According to DFT-r2SCAN, cubic CoNi7 (Im-3m) has a volume of 10.6 Å³/atom.

According to r²SCAN+DMFT at 600 K with a fixed double counting, 1T-titanium ditelluride (P-3m1) has a magnetic ions' share of the states at the poorer edge of the gap by DMFT, taken as 0 if there is no gap or a wide band sets it of 0.00 %.

According to r²SCAN+DMFT at 600 K with a fixed double counting, paramagnetic, tetragonal CrRh2Pt (P4/mmm) (double counting: fixed, bands: r2scan, kelvin: 600) has a paramagnet's gap by DMFT of 0.0 eV, a paramagnet's largest lasting local moment along one axis by DMFT of 2.40 μB and a largest instantaneous local moment along one axis by DMFT of 3.02 μB.

According to DFT-r2SCAN, monoclinic GeNbO4 (C2/m) has a density of 6.04 g/cm³, an energy above competing phases of 59 meV/atom and a cohesive energy of 5.92 eV/atom.

According to r²SCAN+U, trigonal CoI2O9 (P-3c1) has a bulk modulus of 113 GPa.

According to HSE06+D3, trigonal Tl4In2Se5 (P31m) has a theoretical band gap of 0.87 eV.

At the DFT-r2SCAN level, tetragonal TaVMn2Sb2 (P-4m2) shows a shear modulus of 61 GPa and a Young's modulus of 151 GPa.

At the DFT-r2SCAN level, Y4B3 (I4/mmm) shows an energy of formation of -0.29 eV/atom.